Crystal; System; Functional; Remark; Result
bare Ir(111) surface; "W atom (in F5W; bonded to 5 F, and to Ir of the surface) of the adsorbed product of the step WF6 → WF5* + F*, θ = 0.98 nm⁻²"; RPBE ΔSCF on r²SCAN+rVV10 geometries; "not checked against measurements; the product may have lower forms; less sure for a transition metal in a compound"; core-level W 4f7/2 binding-energy shift (relative to W bonded to 6 F in gaseous WF6, after adding the adsorbate-free surface's work function) -5.80 eV
hydroxyl-covered monoclinic HfO₂(1̄11) with OH densities of 2.3 nm⁻² (terminal) and 2.3 nm⁻² (bridging); W atom (bonded to 6 Cl, and to O of the surface) of intact adsorbed WCl6, θ = 0.76 nm⁻²; HSE06 ΔSCF on r²SCAN+rVV10 geometries; "not checked against measurements; at best metastable, as a reacted form is lower; a bond of the surface opens; less sure, as electrons probably drifted into a level that the hole pulls down; less sure for a transition metal in a compound"; core-level W 4f7/2 binding-energy shift (relative to W bonded to 6 Cl in gaseous WCl6) -2.10 eV
Si₀.₅Ge₀.₅(100) with Si–OH and Ge–H on every dimer, alternating sides along the dimer row; "W atom (in F5W; bonded to 5 F, and to O of the surface) of the adsorbed product of the step O-H* + WF6 → O-WF5* + HF, θ = 0.82 nm⁻²"; PBEsol ΔSCF on r²SCAN+rVV10 geometries; "not checked against measurements; one random arrangement of the alloy; the product may have lower forms; less sure, as electrons probably drifted into a level that the hole pulls down; less sure for a transition metal in a compound"; core-level W 4f7/2 binding-energy shift (relative to W bonded to 6 F in gaseous WF6) -5.54 eV
AlN(10-10), with one OH on each top Al and one H on each top N; "W atom (in F6W; bonded to 6 F, and to O of the surface) of reacted WF6 (turned into F6OW (with O from the slab, on Al)), coverage 1.08 per nm²"; PBEsol ΔSCF on r²SCAN+rVV10 geometries; "not checked against measurements; the surface is metastable, as it has a lower form; other products may be lower; less sure, as electrons probably drifted into a level that the hole pulls down; less sure for a transition metal in a compound"; core-level W 4f7/2 binding-energy shift (relative to W bonded to 6 F in gaseous WF6) -3.59 eV
bare Ta(110); "W atom (in ClW; bonded to Cl, and to 4 Ta of the surface) of reacted WCl5 (split into ClW (on Ta) and 4 × Cl (on Ta)), coverage 0.81 per nm²"; PBEsol ΔSCF on r²SCAN+rVV10 geometries; "not checked against measurements; other products may be lower; less sure for a transition metal in a compound"; core-level W 4f7/2 binding-energy shift (relative to W bonded to 6 F in gaseous WF6, after adding the adsorbate-free surface's work function) -9.73 eV
bare Mo(110) surface; "W atom (in C10H24N3W; bonded to 3 N, and to Mo of the surface) of reacted W(NtBu)2(NMe2)2 (split into C10H24N3W (on Mo) and C2H6N (on Mo)), θ = 0.65 nm⁻²"; PBEsol ΔSCF on r²SCAN+rVV10 geometries; "not checked against measurements; other products may be lower; less sure for a transition metal in a compound"; core-level W 4f7/2 binding-energy shift (relative to W bonded to 4 N in gaseous W(NtBu)2(NMe2)2, after adding the adsorbate-free surface's work function) -1.29 eV